Computed values

According to GGA-PBE, Pt<sub>3</sub>NiS<sub>4</sub> (No. 47) has an energy of formation of -0.4 eV/atom.